Computed values

Task: estimate the r2SCAN+rVV10, from the Fermi surface result for BiSe2W (P-6m2).
Answer: direction-averaged plasma frequency 5.58 eV

Q: What does r2SCAN, from the Fermi surface give for BC2Si (P-4m2)?
A: The direction-averaged plasma frequency is 6.50 eV.